[RPBE against the same mixture] Co4ZnAl3 (space group Im-3m), compare: mixture: energy in RPBE above the mixture of its competing phases = 19 meV per atom